Q: What does r2SCAN give for Ca3Na2NpO6 in No. 12?
A: The magnetic moment is 0.00 μB/atom.

Task: estimate the r2SCAN shifted to the HSE06 gap result for CaGa2P2 in No. 166.
Answer: calculated onset above band gap 1.05 eV, onset of direct absorption at 10 per μm 2.52 eV, direct absorption at 589 nm 3.0 per μm and efficiency of an ideal solar cell 0.5 μm thick by direct absorption 8.7 %

Q: What does r2SCAN give for Ba5GaIn4 in No. 123?
A: The nearest neighbours (Ba–Ga) is 3.60 Å and the nearest neighbours (Ba–In) is 3.70 Å.

Q: What does r2SCAN+rVV10 give for Au2CdI4 in No. 82?
A: The nearest neighbours (Au–I) is 2.78 Å and the nearest neighbours (Cd–I) is 2.81 Å.